DFT results

| compound | space group | method | Neel temperature [K] | Curie Weiss temperature [K] |
|---|---|---|---|---|
| RbFe2Br8 | C2/m | r²SCAN | 77 | 79 |